Simulation summary

Al$_{3}$PtMn$_{2}$ [Pmmm] (up-up-down-down magnetic structure) was studied in DFT (r2SCAN) (remark: doubtful: it relaxed to a cell whose proportions differ from the given one's by over 8%), where its electronic DOS in a window of about ±0.4 eV centered on the Fermi energy equals 0.484 states/eV per atom and its max. atomic spin moment m$_{s}$ equals 3.011 Bohr magnetons.